Computed values

Calculations on one CH4 molecule in SiO$_{2}$ glass with six Si atoms per OH group (represented by Si$_{36}$O$_{75}$H$_{6}$) (at one cell's bottleneck, in a ring of 10 Si and 10 O atoms, centred 0.72 Å from the nearest atom of the undisturbed glass, closest contact H to H 1.77 Å, at the transition state) with r²SCAN+rVV10 (remark: the glass is a bond-switching model) yield an ω$_{harm}$ of the guest (highest mode, fixed host) of 3240 cm-1, a 2nd highest harmonic vibrational wavenumber of the guest in the rigid glass of 3230 cm-1, a 3rd highest harmonic normal-mode frequency of the gas species with the glass network fixed of 3190 cm-1, a harmonic vibrational frequency of the guest's 4th highest mode with the glass atoms frozen of 3070 cm-1, a harmonic vibrational frequency of the guest's 5th highest mode with the glass atoms frozen of 1610 cm-1 and a harmonic vibrational frequency of the guest's 6th highest mode with the glass atoms frozen of 1560 cm-1.
With r²SCAN+rVV10, we obtain for one Kr atom in a-SiOCN (11 at.% H, Si$_{40}$O$_{40}$N$_{18}$C$_{10}$H$_{14}$ supercell) (at rest in the deepest energy well of a single cell, centered 2.99 Å from the closest atom of the undisturbed matrix, with a closest contact of 3.00 Å between Kr and H) (remark: the glass is a bond-switching model) an ω$_{harm}$ of the guest (highest mode, fixed host) of 40 cm-1, a 2nd highest harmonic vibrational wavenumber of the guest in the rigid glass of 30 cm-1 and a 3rd highest harmonic normal-mode frequency of the gas species with the glass network fixed of 10 cm-1.
Calculations on one NH3 molecule in densified glassy SiO$_{2}$ (at rest in the deepest energy well of a single cell, centered 1.84 Å from the closest atom of the undisturbed matrix, with a closest contact of 1.84 Å between H and O) with r²SCAN+rVV10 (remark: the glass is a bond-switching model) yield an ω$_{harm}$ of the guest (highest mode, fixed host) of 3490 cm-1, a 2nd highest harmonic vibrational wavenumber of the guest in the rigid glass of 3400 cm-1, a 3rd highest harmonic normal-mode frequency of the gas species with the glass network fixed of 3330 cm-1, a harmonic vibrational frequency of the guest's 4th highest mode with the glass atoms frozen of 1650 cm-1, a harmonic vibrational frequency of the guest's 5th highest mode with the glass atoms frozen of 1610 cm-1 and a harmonic vibrational frequency of the guest's 6th highest mode with the glass atoms frozen of 1350 cm-1.
With r²SCAN+rVV10, we obtain for one Ar atom in amorphous Si2N2O (at one cell's bottleneck, in a ring of 5 Si, 4 N and 1 O atoms, centred 1.82 Å from the nearest atom of the undisturbed glass, closest contact Ar to O 2.37 Å, at the transition state) (remark: a learned potential made the glass) an ω$_{harm}$ of the guest (highest mode, fixed host) of 400 cm-1 and a 2nd highest harmonic vibrational wavenumber of the guest in the rigid glass of 290 cm-1.